Simulation summary

crystal & system & functional & remark & initial-state Bader charge of O (no core hole) [e] \\
\hline
hydroxylated β-Ga2O3(010), with 5.8 terminal OH and 5.8 bridging OH per nm² & surface O atom (bonded to H, and to O of the adsorbate; 0.2 Å above the adsorbate-free surface's top heavy atom) beside reacted atomic O (turned into HO2 (with OH from the slab, on Ga)), coverage 0.73 per nm² & r²SCAN on r²SCAN+rVV10 geometries & other products may be lower & -0.68 \\